DFT results

formula, space group, case, method, result
Nb3ZrC4, "R-3m, no. 166", -, r2SCAN, lattice constant a 3.205 Å; lattice constant c 31.44 Å
Y4AsP2Se, "P2/m, no. 10", -, r2SCAN, lattice constant a 7.014 Å; lattice constant b 4.049 Å; lattice constant c 7.036 Å
layered hexagonal MoMgN2, -, "Zn dopant on a Mo site, 1 in 8", r2SCAN, lattice constant a 2.931 Å; lattice constant c 10.47 Å; mean distance from the doped site to its 6 nearest neighbours 2.179 Å; change in volume per atom 0.965 %
PtSnS3Se, "Cm, no. 8", "As dopant on a Se site (next to 3 Sn), 1 in 6", r²SCAN+D3(BJ), lattice constant a 13.14 Å; lattice constant b 3.629 Å; lattice constant c 12.59 Å; mean distance from the doped site to its 3 nearest neighbours 2.691 Å; change in volume per atom -0.692 %
BiIn2Ni2, "P3m1, no. 156", "Ag dopant on a Bi site, 1 in 6", r2SCAN, lattice constant a 4.463 Å; lattice constant c 5.423 Å; mean distance from the doped site to its 11 nearest neighbours 2.909 Å; change in volume per atom -2.303 %
Al2Ga12CN13, "C2, no. 5", -, r2SCAN, lattice constant a 4.472 Å; lattice constant b 31.70 Å; lattice constant c 4.475 Å
ZnTe, P6422, -, r2SCAN, lattice constant a 4.295 Å; lattice constant c 9.721 Å
Cu2HgSnS4, I-42m, "Mo substituting for Hg, 1 in 4", r2SCAN, lattice constant a 5.614 Å; lattice constant c 10.78 Å; mean distance from the doped site to its 4 nearest neighbours 2.291 Å; change in volume per atom -0.496 %